Cd2 O3 Zn1 (Imm2, No. 44)
functional: HSE06
hole Fermi surface complexity factor (HSE06): 1.6
smallest eigenvalue of the HSE06 hole effective mass tensor: 1.37 m₀
maximum effective mass of holes over all directions with the HSE06 hybrid functional: 2.08 m₀
minimum vertical separation between the two highest valence bands near the VBM (HSE06): 0.01 eV
assured hole complexity factor calculated with the HSE06 hybrid functional: 1.6
assured m*_DOS,h (HSE06): 2.25 m₀

Au2 Ca1 O4 (I4₁/a, No. 88)
functional: HSE06
hole Fermi surface complexity factor (HSE06): 2.2
smallest eigenvalue of the HSE06 hole effective mass tensor: 1.53 m₀
maximum effective mass of holes over all directions with the HSE06 hybrid functional: 3.61 m₀
minimum vertical separation between the two highest valence bands near the VBM (HSE06): 0.00 eV
assured hole complexity factor calculated with the HSE06 hybrid functional: 2.2
assured m*_DOS,h (HSE06): 3.15 m₀

Ag1 In1 Mg1 S3 (Cm, No. 8)
functional: HSE06
hole Fermi surface complexity factor (HSE06): 4.0
smallest eigenvalue of the HSE06 hole effective mass tensor: 0.37 m₀
maximum effective mass of holes over all directions with the HSE06 hybrid functional: 15.79 m₀
minimum vertical separation between the two highest valence bands near the VBM (HSE06): 0.50 eV
assured hole complexity factor calculated with the HSE06 hybrid functional: 3.4
assured m*_DOS,h (HSE06): 2.13 m₀

As2 Se6 Sn1 Tl2 (P3̄, No. 147)
functional: HSE06
hole Fermi surface complexity factor (HSE06): 9.2
smallest eigenvalue of the HSE06 hole effective mass tensor: 0.66 m₀
maximum effective mass of holes over all directions with the HSE06 hybrid functional: 0.99 m₀
minimum vertical separation between the two highest valence bands near the VBM (HSE06): 0.06 eV
assured hole complexity factor calculated with the HSE06 hybrid functional: 9.2
assured m*_DOS,h (HSE06): 3.27 m₀

BiInSe3 (R3m)
functional: HSE06
hole Fermi surface complexity factor (HSE06): 2.3
smallest eigenvalue of the HSE06 hole effective mass tensor: 0.29 m₀
maximum effective mass of holes over all directions with the HSE06 hybrid functional: 0.45 m₀
minimum vertical separation between the two highest valence bands near the VBM (HSE06): 0.76 eV
assured hole complexity factor calculated with the HSE06 hybrid functional: 2.3
assured m*_DOS,h (HSE06): 0.66 m₀

Cd1 O4 Sr3 (Pm3̄m, No. 221)
functional: HSE06
hole Fermi surface complexity factor (HSE06): 5.7
smallest eigenvalue of the HSE06 hole effective mass tensor: 0.92 m₀
maximum effective mass of holes over all directions with the HSE06 hybrid functional: 0.92 m₀
minimum vertical separation between the two highest valence bands near the VBM (HSE06): 0.00 eV
assured hole complexity factor calculated with the HSE06 hybrid functional: 5.7
assured m*_DOS,h (HSE06): 2.95 m₀

Ba2 P2 Se6 (P2₁/c, No. 14)
functional: HSE06
hole Fermi surface complexity factor (HSE06): 2.5
smallest eigenvalue of the HSE06 hole effective mass tensor: 1.10 m₀
maximum effective mass of holes over all directions with the HSE06 hybrid functional: 3.92 m₀
minimum vertical separation between the two highest valence bands near the VBM (HSE06): 0.05 eV
assured hole complexity factor calculated with the HSE06 hybrid functional: 1.0
assured m*_DOS,h (HSE06): 1.87 m₀

ZnAl2Te4 (I-4)
functional: HSE06
hole Fermi surface complexity factor (HSE06): 1.4
smallest eigenvalue of the HSE06 hole effective mass tensor: 0.65 m₀
maximum effective mass of holes over all directions with the HSE06 hybrid functional: 0.67 m₀
minimum vertical separation between the two highest valence bands near the VBM (HSE06): 0.02 eV
assured hole complexity factor calculated with the HSE06 hybrid functional: 1.4
assured m*_DOS,h (HSE06): 0.82 m₀

Al3 In1 N4 (Cm, No. 8)
functional: HSE06
hole Fermi surface complexity factor (HSE06): 3.3
smallest eigenvalue of the HSE06 hole effective mass tensor: 0.61 m₀
maximum effective mass of holes over all directions with the HSE06 hybrid functional: 34.36 m₀
minimum vertical separation between the two highest valence bands near the VBM (HSE06): 0.16 eV
assured hole complexity factor calculated with the HSE06 hybrid functional: 2.3
assured m*_DOS,h (HSE06): 2.42 m₀

chalcopyrite AgAlS₂
functional: HSE06
hole Fermi surface complexity factor (HSE06): 5.1
smallest eigenvalue of the HSE06 hole effective mass tensor: 1.71 m₀
maximum effective mass of holes over all directions with the HSE06 hybrid functional: 2.85 m₀
minimum vertical separation between the two highest valence bands near the VBM (HSE06): 0.25 eV
assured hole complexity factor calculated with the HSE06 hybrid functional: 1.2
assured m*_DOS,h (HSE06): 2.22 m₀

ottemannite Sn₂S₃ (Pnma, No. 62)
functional: HSE06
hole Fermi surface complexity factor (HSE06): 2.4
smallest eigenvalue of the HSE06 hole effective mass tensor: 0.48 m₀
maximum effective mass of holes over all directions with the HSE06 hybrid functional: 2.35 m₀
minimum vertical separation between the two highest valence bands near the VBM (HSE06): 0.00 eV
assured hole complexity factor calculated with the HSE06 hybrid functional: 2.4
assured m*_DOS,h (HSE06): 1.48 m₀

In1 S3 Sc1 (Cmc2₁, No. 36)
functional: HSE06
hole Fermi surface complexity factor (HSE06): 1.5
smallest eigenvalue of the HSE06 hole effective mass tensor: 0.34 m₀
maximum effective mass of holes over all directions with the HSE06 hybrid functional: 1.49 m₀
minimum vertical separation between the two highest valence bands near the VBM (HSE06): 0.30 eV
assured hole complexity factor calculated with the HSE06 hybrid functional: 1.5
assured m*_DOS,h (HSE06): 0.91 m₀

Ag1 Rh1 S2 (R3m, No. 160)
functional: HSE06
hole Fermi surface complexity factor (HSE06): 4.3
smallest eigenvalue of the HSE06 hole effective mass tensor: 0.82 m₀
maximum effective mass of holes over all directions with the HSE06 hybrid functional: 0.95 m₀
minimum vertical separation between the two highest valence bands near the VBM (HSE06): 0.18 eV
assured hole complexity factor calculated with the HSE06 hybrid functional: 4.3
assured m*_DOS,h (HSE06): 2.15 m₀

monoclinic ScOF (P2₁/c, No. 14)
functional: HSE06
hole Fermi surface complexity factor (HSE06): 10.8
smallest eigenvalue of the HSE06 hole effective mass tensor: 0.69 m₀
minimum vertical separation between the two highest valence bands near the VBM (HSE06): 0.00 eV
assured hole complexity factor calculated with the HSE06 hybrid functional: 6.0
assured m*_DOS,h (HSE06): 4.82 m₀

wurtzite ZnTe (P63mc)
functional: HSE06
hole Fermi surface complexity factor (HSE06): 0.9
smallest eigenvalue of the HSE06 hole effective mass tensor: 0.40 m₀
maximum effective mass of holes over all directions with the HSE06 hybrid functional: 0.88 m₀
minimum vertical separation between the two highest valence bands near the VBM (HSE06): 0.05 eV
assured hole complexity factor calculated with the HSE06 hybrid functional: 0.9
assured m*_DOS,h (HSE06): 0.45 m₀